First-principles data

Calculations on the step running along the [1-10] direction on the (110) facet of cubic Mo [#229] (unreconstructed monatomic step, vicinal (7 7 -2) surface, terrace width 10.9 Å, averaged over Mo atoms with coordination number 10 (cutoff 3.25 Å)) with DFT (PBEsol) yield an atomic shift from the bulk-truncated position perpendicular to the vicinal plane (positive toward the vacuum) of -0.09 Å, a mean bond-length relaxation (d − d_bulk)/d_bulk of -1.3 % and a centre of gravity of the occupied d states referenced to the Fermi energy of -2.33 eV.